Computed values

DFT-PBEsol predicts that BaLaSi2Ge2 [P-3m1] has a resistivity at 300 K of 43 μΩ cm.
In the lab, Ti (P63/mmc) shows a resistivity of 42 μΩ cm (α hcp). DFT-PBEsol gives alpha-Ti [P6₃/mmc] (remark: doubtful) a resistivity at 300 K of 53 μΩ cm.